Calculated properties

Formula & Symmetry & System & Functional & Remark & Result \\
\hline
Ag$_2$BaS$_2$SeTeV & P1 & constrained to the BaAg$_2$HfTeS$_2$Se lattice & EV93 & - & density of states within about 0.2 eV of the Fermi level 0.426 states/eV per atom; spin polarisation near the Fermi level 100 %; largest spin moment on one atom 1.123 μB \\
Cu$_3$IrSc$_4$ & I4/mmm & ordering with I4/mmm symmetry, 42% of pairs unlike & DFT (PBEsol) & - & energy of formation -0.47 eV per atom \\
PdCdIn4 & P4/mmm & - & DFT (PBEsol) & without LO-TO splitting & top optical phonon 163 cm⁻¹ \\
AlAsIn$_4$P$_3$Sb & Cm & ordering with P1 symmetry, 67% of pairs unlike & vdW-DF2 & doubtful: it includes the strain energy of another functional's geometry & energy of formation -0.21 eV per atom \\
RuNiCu5Al & Pmm2 & - & DFT (r2SCAN) & - & longest distance from Al to its first shell of neighbours 2.611 Å \\
B27-titanium monoboride & - & (010) biaxial strain, ε = +2.4% & CHGNet 0.3.0 (machine-learned potential) & - & energy relative to the unstrained cell 8.265 meV/atom; mean in-plane stress, positive in tension 4.964 GPa \\
NiTi & P31m & uniaxially strained by -1% along [0001] & DFT (PBEsol) & - & net moment 0.00 μB per atom \\
C12H10O2 & P21/c & - & HISS & - & calculated smallest direct gap 3.705 eV \\